Relaxed structures from a DFT study of Ti at the coincidence interface of Ru(0001) with β-Si3N4(0001)

They can include metastable forms and reference structures, such as a clean host or a free molecule. Learned potentials proposed many of the starting structures, and made any amorphous part.

A periodic cell (Ru96Ti), relaxed in r2SCAN:
97
Lattice="10.8164 0 0 -5.4082 9.3673 0 0 0 12.787" pbc="T T T"
Ru 0.053 1.48 1.057
Ru 5.46 1.506 1.119
Ru -1.313 3.837 1.095
Ru 1.403 3.842 1.096
Ru 6.8 3.845 1.095
Ru 4.099 3.86 1.094
Ru -2.655 6.164 1.105
Ru 0.039 6.19 1.082
Ru 2.742 6.173 1.093
Ru 5.437 6.183 1.105
Ru -1.305 8.522 1.1
Ru 1.376 8.524 1.094
Ru 4.105 8.48 1.132
Ru 8.108 1.53 1.163
Ru -4.053 8.395 1.237
Ru 2.858 1.629 1.311
Ru 1.382 0.721 3.232
Ru 6.792 0.717 3.233
Ru 9.509 0.725 3.217
Ru 0.043 3.06 3.205
Ru 5.452 3.074 3.232
Ru 8.149 3.082 3.219
Ru -1.306 5.41 3.213
Ru 1.389 5.421 3.213
Ru 4.098 5.408 3.232
Ru 6.798 5.403 3.225
Ru -2.635 7.733 3.244
Ru 2.729 7.743 3.217
Ru 0.036 7.752 3.227
Ru 4.137 0.7 3.265
Ru 2.742 3.125 3.28
Ru 5.424 7.734 3.277
Ru 0.036 1.516 5.335
Ru 2.749 1.512 5.347
Ru 8.135 1.519 5.327
Ru -1.334 3.868 5.313
Ru 1.415 3.877 5.31
Ru 6.799 3.851 5.347
Ru -2.667 6.188 5.347
Ru 0.043 6.203 5.342
Ru 2.744 6.198 5.346
Ru -4.016 8.526 5.348
Ru 4.093 8.516 5.316
Ru 5.449 1.516 5.361
Ru 4.108 3.856 5.357
Ru 5.448 6.18 5.354
Ru -1.303 8.532 5.362
Ru 1.39 8.528 5.354
Ru 0.062 3.236 7.324
Ru 1.414 0.714 7.437
Ru 9.416 0.669 7.366
Ru -2.651 7.755 7.446
Ru 4.082 0.728 7.474
Ru 6.794 0.73 7.466
Ru 2.743 3.074 7.472
Ru 5.45 3.08 7.487
Ru 8.151 3.076 7.457
Ru -1.317 5.43 7.451
Ru 1.406 5.43 7.467
Ru 4.09 5.414 7.481
Ru 6.798 5.405 7.479
Ru 5.444 7.746 7.471
Ru 0.048 7.756 7.489
Ru 2.754 7.757 7.473
Ru -0.17 1.742 9.135
Ru -3.961 8.416 9.54
Ru 2.749 1.514 9.587
Ru 5.45 1.518 9.56
Ru 8.136 1.493 9.6
Ru 4.085 3.842 9.604
Ru 6.802 3.849 9.61
Ru -1.325 3.893 9.6
Ru 1.397 3.859 9.597
Ru -2.657 6.178 9.576
Ru 0.04 6.18 9.607
Ru 2.745 6.203 9.615
Ru 5.449 6.172 9.597
Ru -1.312 8.52 9.592
Ru 1.411 8.536 9.609
Ru 4.099 8.532 9.611
Ru 0.49 0.798 10.989
Ru 4.28 0.738 11.678
Ru 6.774 0.749 11.733
Ru 8.158 3.047 11.747
Ru 2.737 3.09 11.727
Ru 5.447 3.054 11.738
Ru -1.316 5.374 11.744
Ru 1.394 5.382 11.74
Ru 4.097 5.397 11.736
Ru 6.797 5.415 11.747
Ru -2.602 7.603 11.717
Ru 0.05 7.734 11.738
Ru 0.041 3.155 11.793
Ru 2.737 7.717 11.753
Ru 5.449 7.694 11.752
Ru 9.223 0.65 11.94
Ti 2.11 0.482 12.301

A periodic cell (N96Ru150Si72Ti), relaxed in r2SCAN with the first 67 atoms held:
319
Lattice="13.5215 0 0 -6.7608 11.71 0 0 0 24.551" pbc="T T T"
Ru 2.24 0.791 0.638
Ru 4.955 5.45 0.638
Ru -3.128 5.488 0.618
Ru -0.438 5.472 0.638
Ru 6.314 7.772 0.618
Ru -3.189 10.163 0.618
Ru 4.944 0.763 0.735
Ru -0.457 0.888 0.662
Ru -1.814 3.144 0.735
Ru 6.22 3.066 0.662
Ru 9.002 3.11 0.68
Ru 7.588 5.405 0.707
Ru -1.715 7.775 0.707
Ru 0.995 7.759 0.662
Ru 3.627 7.806 0.735
Ru -0.434 10.147 0.68
Ru -5.877 10.243 0.707
Ru 4.95 10.166 0.68
Ru 7.614 0.785 0.839
Ru 10.392 0.82 0.839
Ru 3.578 3.05 0.823
Ru 0.849 3.183 0.823
Ru 2.329 5.48 0.823
Ru -4.508 7.808 0.788
Ru 2.273 10.108 0.839
N 11.282 1.07 21.818
N 2.063 1.39 21.819
N 6.953 1.432 21.818
N 4.525 4.998 21.819
N 0.169 5.326 21.819
N 8.827 5.316 21.804
N -2.257 8.893 21.804
N 2.044 9.211 21.818
N 6.948 9.215 21.804
Si 9.543 3.704 21.879
Si -1.563 5.524 21.944
Si 5.563 6.399 21.944
Si 5.194 9.401 21.879
Si -1.219 10.318 21.879
Si -4.003 11.5 21.944
N 4.497 0.027 22.009
Si 5.221 1.648 21.953
Si -1.186 2.462 21.953
N -2.228 3.9 22.009
Si 2.723 7.603 21.953
N 4.488 7.787 22.009
N 9.013 0.001 23.216
Si 10.805 0.17 23.215
Si 7.971 1.469 23.215
N 8.974 2.833 23.203
N 2.252 3.904 23.213
Si 8.375 6.158 23.232
N -4.508 7.808 23.184
Si -2.761 8.08 23.232
Si 7.904 9.185 23.232
Si 1.502 10.075 23.215
N -0.181 10.261 23.203
N 4.724 10.329 23.203
Si 1.597 2.174 23.281
Si 4.079 4.202 23.281
Si 1.082 5.337 23.281
N -0.166 2.264 23.372
N 4.882 2.631 23.372
N -2.109 6.414 23.38
N 6.606 6.427 23.38
N 2.041 6.818 23.372
N -4.501 10.583 23.38
Ru 10.341 3.923 2.736
Ru 4.986 8.604 2.733
Ru -1.804 10.903 2.735
Ru 0.915 1.543 2.779
Ru 3.595 1.51 2.8
Ru 6.289 1.572 2.784
Ru 11.735 1.582 2.784
Ru -0.494 3.944 2.804
Ru 2.254 3.908 2.818
Ru 4.968 3.929 2.777
Ru 7.652 3.893 2.759
Ru -1.827 6.238 2.842
Ru 0.877 6.247 2.777
Ru 9.013 6.205 2.756
Ru 3.657 6.266 2.804
Ru 6.314 6.273 2.839
Ru -3.117 8.609 2.755
Ru -0.431 8.589 2.761
Ru 2.257 8.568 2.782
Ru 7.625 8.615 2.754
Ru -4.488 10.92 2.84
Ru 6.302 10.951 2.761
Ru 8.994 1.587 2.859
Ru 0.894 10.904 2.859
Ru 3.633 10.942 2.858
Ru -0.455 0.788 4.92
Ru 2.248 0.781 4.908
Ru 4.961 0.775 4.929
Ru 7.645 0.782 4.925
Ru 10.368 0.801 4.925
Ru 0.886 3.122 4.917
Ru 3.618 3.119 4.92
Ru 6.31 3.126 4.917
Ru 9.015 3.15 4.92
Ru 11.705 3.128 4.934
Ru -0.455 5.475 4.907
Ru 2.252 5.485 4.923
Ru 4.962 5.468 4.907
Ru 7.667 5.463 4.903
Ru 10.354 5.459 4.922
Ru -4.508 7.811 4.903
Ru -1.803 7.819 4.902
Ru 0.9 7.81 4.922
Ru 3.606 7.82 4.926
Ru 6.304 7.823 4.913
Ru -3.143 10.148 4.909
Ru -0.473 10.144 4.919
Ru 2.257 10.139 4.924
Ru 4.972 10.138 4.917
Ru 7.651 10.154 4.904
Ru 2.251 3.913 7.042
Ru 9.019 6.273 7.047
Ru -3.173 8.592 7.048
Ru 7.673 8.581 7.036
Ru 6.303 10.937 7.049
Ru 0.903 1.581 7.085
Ru 3.608 1.585 7.074
Ru 6.317 1.594 7.077
Ru 9.02 1.573 7.079
Ru 11.732 1.565 7.075
Ru -0.438 3.902 7.084
Ru 4.961 3.913 7.074
Ru 7.671 3.912 7.062
Ru 10.376 3.898 7.074
Ru 3.587 6.245 7.083
Ru -1.803 6.263 7.079
Ru 0.905 6.253 7.084
Ru 6.319 6.252 7.073
Ru -0.455 8.601 7.063
Ru 2.231 8.586 7.079
Ru 4.942 8.586 7.06
Ru -4.505 10.938 7.066
Ru -1.799 10.946 7.068
Ru 0.894 10.939 7.073
Ru 3.594 10.94 7.062
Ru 6.324 7.834 9.143
Ru 4.921 10.144 9.137
Ru 7.628 10.112 9.114
Ru -0.427 0.765 9.215
Ru 2.251 0.805 9.16
Ru 4.97 0.847 9.183
Ru 7.673 0.798 9.191
Ru 10.373 0.784 9.202
Ru -1.741 3.095 9.207
Ru 0.9 3.111 9.243
Ru 9.016 3.121 9.205
Ru 3.628 3.152 9.218
Ru 6.332 3.171 9.237
Ru -0.43 5.463 9.16
Ru 4.943 5.464 9.151
Ru 7.723 5.467 9.152
Ru 10.351 5.48 9.154
Ru -4.514 7.823 9.248
Ru 0.861 7.812 9.244
Ru 3.536 7.78 9.195
Ru -1.832 7.871 9.156
Ru -3.164 10.137 9.151
Ru -0.449 10.16 9.2
Ru 2.229 10.155 9.197
Ru 2.225 5.487 9.253
Ru -1.837 6.283 11.116
Ru 6.365 6.28 11.106
Ru -4.54 10.887 11.137
Ru 3.657 1.644 11.239
Ru 2.272 3.889 11.243
Ru 10.502 3.916 11.226
Ru 4.9 8.491 11.209
Ru 3.55 10.944 11.227
Ru 6.306 10.887 11.221
Ru -1.872 11.04 11.21
Ru 11.721 1.44 11.28
Ru 9.045 1.527 11.25
Ru 6.432 1.637 11.265
Ru 4.961 3.982 11.339
Ru 7.694 4.009 11.321
Ru 9.038 6.198 11.308
Ru -3.116 8.646 11.319
Ru -0.536 8.569 11.314
Ru 7.589 8.64 11.323
Ru 2.138 8.667 11.277
Ru 0.932 10.989 11.253
Ru 1.009 1.547 11.41
Ru -0.318 3.916 11.408
Ru 0.837 6.229 11.356
Ru 3.553 6.162 11.36
N 4.514 5.001 13.226
N 0.148 5.271 13.228
N 8.659 5.258 13.226
N -2.167 8.788 13.249
N 6.823 1.389 13.32
Si 5.117 1.579 13.302
Si -1.169 2.677 13.312
Si 9.365 3.692 13.294
Si -1.588 5.577 13.278
Si 5.638 6.344 13.274
Si 2.846 7.53 13.309
N 2.197 9.119 13.332
Si 5.294 9.448 13.287
Si -1.135 10.163 13.291
Si -3.996 11.423 13.29
N 11.635 1.079 13.401
N 1.77 1.187 13.409
N 11.124 3.959 13.39
N 4.622 7.831 13.363
N 7.01 9.399 13.367
N -2.243 11.589 13.362
Ti -6.75 11.699 13.474
N 9.039 0.003 14.536
N 2.257 3.88 14.525
Si 7.916 1.386 14.62
Si 3.995 4.104 14.618
Si 1.201 5.289 14.617
Si 8.282 6.168 14.639
N 9.038 7.761 14.604
Si -2.732 7.956 14.645
Si 1.607 10.059 14.616
Si 10.768 0.261 14.656
Si 1.552 2.303 14.712
N 4.65 2.474 14.723
N 8.961 2.801 14.71
N -2.026 6.381 14.749
N 6.562 6.372 14.745
N 2.263 6.689 14.722
Si 8.022 9.16 14.716
N -0.148 10.23 14.703
N 4.877 10.413 14.693
N -0.183 2.522 14.772
N -4.566 10.646 14.772
N 11.27 1.057 16.136
N 6.972 1.415 16.11
Si 5.219 1.611 16.138
Si 9.5 3.699 16.121
N 11.261 3.895 16.132
N 4.51 4.935 16.096
N 0.233 5.325 16.101
N 8.777 5.307 16.097
Si -1.526 5.505 16.149
Si 5.541 6.374 16.14
Si 2.746 7.612 16.133
N 4.507 7.82 16.102
N -2.243 8.839 16.096
N 2.056 9.236 16.109
N 7.003 9.216 16.147
Si 5.256 9.423 16.137
Si -1.196 10.265 16.113
N -2.248 11.697 16.113
N 2.022 1.422 16.154
Si -1.218 2.486 16.18
Si -4.003 11.522 16.177
Si 7.966 1.421 17.539
N 2.256 3.901 17.53
Si 4.015 4.087 17.54
Si 1.215 5.33 17.542
Si 8.297 6.18 17.531
N -4.498 7.794 17.532
Si -2.741 7.986 17.536
Si 1.544 10.087 17.538
N 2.254 11.706 17.527
Si 10.768 0.19 17.558
Si 1.539 2.29 17.581
N -0.221 2.459 17.605
N 4.743 2.477 17.577
N 8.999 2.856 17.557
N -2.007 6.378 17.58
N 6.534 6.357 17.576
N 2.242 6.769 17.576
Si 7.988 9.22 17.574
N -0.217 10.256 17.551
N 4.754 10.293 17.555
N -4.514 10.668 17.603
N 4.508 0.001 19.03
N 11.285 1.034 18.991
N 2.02 1.419 19.007
N 6.982 1.448 18.98
Si 5.222 1.619 19.027
Si -1.212 2.476 19.044
Si 9.511 3.71 18.993
N -2.252 3.903 19.035
N 4.522 4.936 18.982
N 0.225 5.348 18.984
N 8.774 5.319 18.97
Si -1.535 5.517 19.027
Si 5.55 6.375 19.022
Si 2.749 7.614 19.025
N 4.508 7.801 19.024
N -2.236 8.84 18.969
N 2.016 9.223 18.979
N 6.984 9.248 18.989
Si 5.222 9.417 18.998
Si -1.21 10.282 18.989
Si -4.005 11.521 19.041
Si 10.773 0.179 20.416
Si 7.975 1.435 20.411
Si 1.539 2.29 20.433
N 9.017 2.864 20.42
N 2.253 3.906 20.442
Si 4.012 4.094 20.421
Si 1.21 5.333 20.422
Si 8.297 6.192 20.399
N -4.505 7.805 20.419
Si -2.75 7.992 20.401
Si 7.979 9.23 20.413
Si 1.528 10.091 20.41
N -0.23 10.279 20.418
N 4.73 10.273 20.419
N 2.251 11.708 20.436
N -0.215 2.465 20.477
N 4.737 2.486 20.468
N -2.028 6.381 20.465
N 6.541 6.373 20.465
N 2.241 6.764 20.467
N -4.509 10.661 20.474

A periodic cell (N96Ru149Si72Ti), relaxed in r2SCAN with the first 67 atoms held:
318
Lattice="13.5215 0 0 -6.7608 11.71 0 0 0 24.551" pbc="T T T"
Ru 2.24 0.791 0.638
Ru 4.955 5.45 0.638
Ru -3.128 5.488 0.618
Ru -0.438 5.472 0.638
Ru 6.314 7.772 0.618
Ru -3.189 10.163 0.618
Ru 4.944 0.763 0.735
Ru -0.457 0.888 0.662
Ru -1.814 3.144 0.735
Ru 6.22 3.066 0.662
Ru 9.002 3.11 0.68
Ru 7.588 5.405 0.707
Ru -1.715 7.775 0.707
Ru 0.995 7.759 0.662
Ru 3.627 7.806 0.735
Ru -0.434 10.147 0.68
Ru -5.877 10.243 0.707
Ru 4.95 10.166 0.68
Ru 7.614 0.785 0.839
Ru 10.392 0.82 0.839
Ru 3.578 3.05 0.823
Ru 0.849 3.183 0.823
Ru 2.329 5.48 0.823
Ru -4.508 7.808 0.788
Ru 2.273 10.108 0.839
N 11.282 1.07 21.818
N 2.063 1.39 21.819
N 6.953 1.432 21.818
N 4.525 4.998 21.819
N 0.169 5.326 21.819
N 8.827 5.316 21.804
N -2.257 8.893 21.804
N 2.044 9.211 21.818
N 6.948 9.215 21.804
Si 9.543 3.704 21.879
Si -1.563 5.524 21.944
Si 5.563 6.399 21.944
Si 5.194 9.401 21.879
Si -1.219 10.318 21.879
Si -4.003 11.5 21.944
N 4.497 0.027 22.009
Si 5.221 1.648 21.953
Si -1.186 2.462 21.953
N -2.228 3.9 22.009
Si 2.723 7.603 21.953
N 4.488 7.787 22.009
N 9.013 0.001 23.216
Si 10.805 0.17 23.215
Si 7.971 1.469 23.215
N 8.974 2.833 23.203
N 2.252 3.904 23.213
Si 8.375 6.158 23.232
N -4.508 7.808 23.184
Si -2.761 8.08 23.232
Si 7.904 9.185 23.232
Si 1.502 10.075 23.215
N -0.181 10.261 23.203
N 4.724 10.329 23.203
Si 1.597 2.174 23.281
Si 4.079 4.202 23.281
Si 1.082 5.337 23.281
N -0.166 2.264 23.372
N 4.882 2.631 23.372
N -2.109 6.414 23.38
N 6.606 6.427 23.38
N 2.041 6.818 23.372
N -4.501 10.583 23.38
Ru 10.34 3.92 2.736
Ru 4.986 8.604 2.736
Ru -1.803 10.902 2.737
Ru 0.915 1.544 2.778
Ru 3.597 1.51 2.806
Ru 6.291 1.571 2.788
Ru 11.735 1.58 2.788
Ru -0.493 3.941 2.806
Ru 2.254 3.906 2.819
Ru 4.968 3.927 2.778
Ru 7.652 3.891 2.761
Ru -1.826 6.239 2.841
Ru 0.878 6.248 2.78
Ru 9.012 6.205 2.768
Ru 3.657 6.267 2.808
Ru 6.314 6.273 2.837
Ru -3.113 8.611 2.756
Ru -0.434 8.588 2.765
Ru 2.258 8.569 2.786
Ru 7.625 8.616 2.755
Ru -4.487 10.919 2.841
Ru 6.301 10.948 2.763
Ru 8.994 1.586 2.865
Ru 0.895 10.904 2.863
Ru 3.633 10.942 2.862
Ru -0.453 0.787 4.922
Ru 2.25 0.781 4.907
Ru 4.961 0.776 4.934
Ru 7.646 0.782 4.934
Ru 10.368 0.798 4.933
Ru 0.886 3.121 4.924
Ru 3.617 3.119 4.925
Ru 6.309 3.122 4.925
Ru 9.014 3.147 4.934
Ru 11.709 3.124 4.934
Ru -0.453 5.472 4.908
Ru 2.252 5.481 4.924
Ru 4.959 5.466 4.908
Ru 7.664 5.461 4.903
Ru 10.354 5.458 4.919
Ru -4.509 7.811 4.902
Ru -1.802 7.819 4.916
Ru 0.901 7.809 4.928
Ru 3.609 7.82 4.933
Ru 6.303 7.824 4.927
Ru -0.471 10.143 4.926
Ru 2.26 10.14 4.934
Ru 4.973 10.139 4.922
Ru -3.142 10.153 4.918
Ru 7.649 10.156 4.903
Ru 2.255 3.911 7.043
Ru -3.161 8.595 7.037
Ru 7.67 8.586 7.042
Ru 0.902 1.573 7.088
Ru 3.611 1.588 7.091
Ru 6.316 1.59 7.091
Ru 9.021 1.572 7.097
Ru 11.737 1.555 7.088
Ru -0.435 3.895 7.097
Ru 4.958 3.904 7.087
Ru 7.675 3.907 7.056
Ru 10.373 3.889 7.058
Ru 3.585 6.248 7.088
Ru -1.798 6.261 7.074
Ru 0.908 6.252 7.089
Ru 6.31 6.254 7.062
Ru 9.02 6.265 7.059
Ru -0.456 8.601 7.075
Ru 2.234 8.587 7.09
Ru 4.941 8.596 7.074
Ru -4.512 10.934 7.079
Ru 0.899 10.938 7.088
Ru 3.603 10.931 7.087
Ru 6.303 10.932 7.063
Ru -1.79 10.951 7.072
Ru 4.932 5.45 9.145
Ru 7.728 5.462 9.133
Ru 10.337 5.467 9.14
Ru 6.323 7.825 9.149
Ru -3.15 10.148 9.145
Ru 7.624 10.111 9.146
Ru -0.427 0.756 9.241
Ru 2.25 0.809 9.16
Ru 7.662 0.797 9.215
Ru 10.378 0.775 9.211
Ru 4.965 0.862 9.209
Ru -1.744 3.089 9.202
Ru 9.017 3.136 9.222
Ru -0.429 5.458 9.154
Ru 0.859 7.81 9.248
Ru 3.54 7.781 9.21
Ru 9.01 7.809 9.196
Ru -1.841 7.864 9.165
Ru 2.239 10.149 9.217
Ru -0.444 10.16 9.213
Ru 4.945 10.16 9.207
Ru 0.904 3.097 9.263
Ru 3.639 3.145 9.262
Ru 6.337 3.172 9.252
Ru 2.223 5.489 9.262
Ru -1.86 6.271 11.111
Ru 6.355 6.266 11.082
Ru -4.516 10.88 11.107
Ru 10.503 3.884 11.225
Ru 4.898 8.482 11.218
Ru -1.865 11.057 11.22
Ru 11.726 1.422 11.28
Ru 9.045 1.522 11.261
Ru 6.434 1.645 11.288
Ru 2.261 3.908 11.257
Ru 7.721 4.005 11.33
Ru -0.553 8.556 11.332
Ru 7.591 8.613 11.305
Ru -3.113 8.662 11.311
Ru 2.131 8.659 11.287
Ru 3.547 10.94 11.262
Ru 6.377 10.875 11.318
Ru 0.934 10.982 11.267
Ru 0.974 1.514 11.357
Ru 3.563 1.664 11.382
Ru -0.346 3.909 11.38
Ru 4.978 4.002 11.352
Ru 0.815 6.225 11.354
Ru 3.547 6.17 11.378
Ti 9.029 6.262 11.598
N 2.106 1.385 13.22
N 4.527 5.029 13.223
N 0.147 5.292 13.218
N -2.148 8.77 13.226
N 7.017 9.36 13.23
N 11.319 1.199 13.319
N 6.823 1.386 13.325
Si 5.113 1.55 13.33
Si -1.204 2.598 13.327
Si 9.383 3.699 13.32
N 8.702 5.278 13.309
Si -1.594 5.575 13.282
Si 5.66 6.377 13.277
Si 2.88 7.546 13.329
N 2.166 9.108 13.323
Si 5.31 9.525 13.311
Si -1.146 10.165 13.308
Si -4.042 11.446 13.28
N 11.147 3.955 13.37
N 4.651 7.871 13.356
N -2.247 11.565 13.357
N 2.259 3.903 14.513
Si 10.771 0.248 14.624
Si 7.922 1.38 14.632
Si 1.576 2.292 14.617
Si 3.997 4.116 14.616
Si 1.203 5.299 14.613
N -4.498 7.795 14.572
Si -2.739 7.967 14.641
Si 8.003 9.24 14.641
Si 1.605 10.058 14.626
N 2.258 11.701 14.551
N -0.17 2.512 14.723
N 4.672 2.491 14.726
N 8.943 2.814 14.724
Si 8.286 6.195 14.7
N -2.039 6.385 14.749
N 2.274 6.696 14.722
N -0.152 10.222 14.707
N 4.751 10.357 14.706
N -4.504 10.643 14.745
N 6.565 6.374 14.759
N 4.522 -0.001 16.111
N 11.274 1.05 16.112
N 2.028 1.429 16.096
N 6.975 1.417 16.118
Si 5.225 1.621 16.143
Si -1.2 2.467 16.141
Si 9.506 3.698 16.131
N 11.27 3.888 16.117
N 4.512 4.937 16.099
N 0.233 5.336 16.095
N 8.79 5.318 16.13
Si -1.529 5.503 16.146
Si 5.537 6.377 16.15
Si 2.747 7.609 16.142
N 4.503 7.811 16.112
N -2.24 8.842 16.092
N 2.043 9.224 16.115
N 6.991 9.241 16.091
Si 5.23 9.431 16.117
Si -1.197 10.272 16.117
Si -3.999 11.529 16.143
Si 10.775 0.191 17.537
Si 7.97 1.419 17.543
Si 1.542 2.284 17.537
N 2.256 3.9 17.52
Si 4.012 4.09 17.539
Si 1.214 5.327 17.538
N -4.505 7.804 17.52
Si -2.745 7.99 17.53
Si 7.977 9.235 17.53
Si 1.545 10.087 17.538
N 2.257 11.705 17.53
N -0.217 2.455 17.581
N 4.744 2.482 17.582
N 9.001 2.858 17.565
Si 8.297 6.188 17.552
N -2.011 6.378 17.579
N 6.534 6.36 17.585
N 2.241 6.764 17.581
N -0.217 10.259 17.554
N 4.748 10.289 17.553
N -4.516 10.676 17.578
N 4.506 0.001 19.029
N 11.289 1.033 18.98
N 2.019 1.421 18.983
N 6.982 1.447 18.983
Si 5.222 1.618 19.027
Si -1.206 2.474 19.026
Si 9.515 3.711 18.996
N -2.249 3.903 19.031
N 4.52 4.938 18.983
N 0.225 5.346 18.982
N 8.777 5.322 18.982
Si -1.535 5.518 19.024
Si 5.546 6.377 19.026
Si 2.748 7.613 19.027
N 4.506 7.803 19.03
N -2.238 8.84 18.967
N 2.014 9.222 18.982
N 6.985 9.253 18.968
Si 5.222 9.419 18.989
Si -1.211 10.284 18.989
Si -4.01 11.522 19.023
N 9.014 -0.001 20.439
Si 10.777 0.18 20.407
Si 7.977 1.435 20.41
Si 1.539 2.285 20.418
N 9.019 2.863 20.424
N 2.253 3.903 20.442
Si 4.011 4.093 20.419
Si 1.209 5.33 20.418
Si 8.296 6.196 20.404
N -4.508 7.808 20.418
Si -2.752 7.992 20.398
Si 7.976 9.235 20.398
Si 1.528 10.092 20.408
N -0.231 10.28 20.42
N 4.734 10.273 20.419
N -0.216 2.461 20.47
N 4.736 2.485 20.47
N -2.029 6.382 20.466
N 6.54 6.375 20.469
N 2.24 6.762 20.471
N -4.512 10.666 20.467
